DFT results

Crystal; Space group; System; Method; Remark; Result
ordered Cu6In0.5Ga0.5Sn; P-6m2, no. 187; -; DFT (PBEsol); -; formation energy from the elements -0.04 eV atom⁻¹
TiNi2CuAl2; Amm2; -; DFT-LDA; -; average DOS within approximately ±0.2 eV of the Fermi level 0.713 states/eV per atom
MnAl (manganese aluminum); Pm-3m, no. 221; Zn substituting for Al (Zn_Al), 1 out of 16; DFT (r2SCAN); doubtful; total magnetization of the cell 52.17 Bohr magnetons
TaRh2 intermetallic; Pnma, no. 62; -; DFT (PBEsol); doubtful: it relaxed to a cell whose proportions differ from the given one's by over 8%; volume per atom 14.8 A^3/atom
MgCdZnSe3; Imm2; -; hybrid DFT (HSE06); -; volume per atom 26.1 A^3/atom
Y2Pd2In intermetallic; P4/mbm, no. 127; -; DFT (r2SCAN); -; volume per atom 22.0 A^3/atom
ZrMo2N3; P63/mcm; -; DFT (PBEsol); -; average DOS within approximately ±0.4 eV of the Fermi level 0.444 states/eV per atom
Ba3LaO4; Pmn21; -; optPBE-vdW; -; average DOS within approximately ±0.4 eV of the Fermi level 0.451 states/eV per atom